ScGaO₃ (R32) by PBE -> elastic stiffness c33 271.3 GPa, elastic stiffness c44 69.01 GPa, Poisson's ratio (Voigt–Reuss–Hill average) 0.315, longitudinal sound velocity vl (polycrystalline) 7.652 km/s, transverse elastic wave velocity in the polycrystal 3.978 km/s, Debye temperature derived from elastic moduli 594.9 K